BaNi3Si in No. 129 by DFT-PBEsol => volume 16.5 A^3/atom
Pb5SiC4 in No. 160 by vdW-DF-cx => calculated band gap 0.00 eV